Computed values

* W₂TaS₄Se₂ [#156], ε_biax = +2.25% in the (0001) plane, all other strains zero: LDA calculated E_gap 0.00 eV
* Nb2MnAu9 [P4/mmm]: PBEsol calculated E_gap 0.00 eV
* AsOFCl₂ [#14], under an applied pressure of 4 GPa: r2SCAN+D3(BJ) calculated E_gap 3.67 eV
* Sn₂ZrS₆ [#162]: HSEsol calculated E_gap 1.33 eV